Compound & Symmetry & Method & Remark & Highest optical phonon frequency at Γ [cm-1] \\
\hline
InAlAsP & Pmm2 & DFT (PBEsol) & without LO-TO splitting & 399 \\